First-principles data

Task: estimate the ωB97X-D3(BJ) result for gaseous TeCl2⁻ (doublet, anion of: tellurium dichloride).
Answer: zero-point energy 0.036 eV

Task: estimate the ωB97X-D3(BJ) result for gaseous AuCl(PF3) (name: chloro(trifluorophosphine)gold).
Answer: zero-point energy 0.331 eV, harmonic frequency of the softest vibrational mode 70 cm-1 and harmonic wavenumber of the highest-frequency mode 956 cm-1

Task: estimate the ωB97X-D3(BJ) result for gaseous HMe-amd⁺ (doublet, cation of: N,N'-dimethylacetamidine).
Answer: zero-point energy 3.864 eV

Task: estimate the ωB97X-D3(BJ) result for gaseous TeCl⁺ (triplet, cation of: tellurium monochloride).
Answer: zero-point energy 0.030 eV and harmonic vibrational frequency 479 cm-1

Q: What does ωB97X-D3(BJ) give for gaseous [(AlBr3)2]⁺ (doublet, cation of: aluminium tribromide dimer)?
A: The zero-point energy is 0.236 eV, the harmonic frequency of the softest vibrational mode is 46 cm-1 and the harmonic wavenumber of the highest-frequency mode is 556 cm-1.

Q: What does ωB97X-D3(BJ) give for gaseous YCl2(NCO)⁻ (doublet, anion of: dichloro(isocyanato)yttrium)?
A: The zero-point energy is 0.395 eV, the harmonic frequency of the softest vibrational mode is 37 cm-1 and the harmonic wavenumber of the highest-frequency mode is 2300 cm-1.

Task: estimate the ωB97X-D3(BJ) result for gaseous Si(O)HMe⁻ (doublet, anion of: hydrido(methyl)oxosilicon).
Answer: zero-point energy 1.260 eV, harmonic frequency of the softest vibrational mode 174 cm-1 and harmonic wavenumber of the highest-frequency mode 3113 cm-1

Task: estimate the ωB97X-D3(BJ) result for gaseous CuH(acac) (name: (acetylacetonato)hydridocopper).
Answer: zero-point energy 3.278 eV

Q: What does ωB97X-D3(BJ) give for gaseous SnCp⁺ (singlet, cation of: (cyclopentadienyl)tin)?
A: The zero-point energy is 2.307 eV.

Task: estimate the ωB97X-D3(BJ) result for gaseous CF3OCH3 (name: methyl trifluoromethyl ether).
Answer: zero-point energy 1.571 eV

Q: What does ωB97X-D3(BJ) give for gaseous As(OMe)3 (name: trimethoxyarsine)?
A: The zero-point energy is 3.467 eV.

Q: What does ωB97X-D3(BJ) give for gaseous TeBr3⁺ (singlet, cation of: tellurium tribromide)?
A: The zero-point energy is 0.074 eV.

Task: estimate the ωB97X-D3(BJ) result for gaseous PbO⁺ (doublet, cation of: lead monoxide).
Answer: zero-point energy 0.038 eV and harmonic vibrational frequency 606 cm-1

Q: What does ωB97X-D3(BJ) give for gaseous ZrCl3(NCO)⁺ (doublet, cation of: trichloro(isocyanato)zirconium)?
A: The zero-point energy is 0.421 eV, the harmonic frequency of the softest vibrational mode is 22 cm-1 and the harmonic wavenumber of the highest-frequency mode is 1974 cm-1.

Q: What does ωB97X-D3(BJ) give for gaseous In(SH)⁻ (doublet, anion of: (sulfanyl)indium)?
A: The zero-point energy is 0.214 eV.

Task: estimate the ωB97X-D3(BJ) result for gaseous RhCp(N2) (name: (cyclopentadienyl)(dinitrogen)rhodium) (remark: a ground state's spin is unsure).
Answer: zero-point energy 2.494 eV